Calculated properties

Within r2SCAN+rVV10, CsCu2VTe4 in C2, No. 5 is found to have a shear modulus of 12 GPa and a Young's modulus of 31 GPa. Within r²SCAN, ZnTeO4 in P2/c, No. 13 is found to have a shear modulus of 67 GPa and a Young's modulus of 175 GPa.